Computed values

[r2SCAN molecular dynamics] Si(111):H (1 H per top Si) + 2.6 HCl/nm², recoil ejection of Cl from the surface, kick along the outward normal to the Cl atom, which has 1 Cl-Si bond to the surface and is outermost, 1.15 nm² cell at 0 K, one trajectory after a recoil of 3.997 eV: ΔE_pot(t = 12.9 fs) = 0.49 eV, ΔE_pot(t = 23.67 fs) = 1.02 eV, ΔE_pot(t = 39.07 fs) = 1.54 eV, ΔE_pot(t = 65.47 fs) = 2.25 eV, ΔE_pot(t = 98.47 fs) = 2.98 eV, ΔE_pot(t = 212.87 fs) = 3.20 eV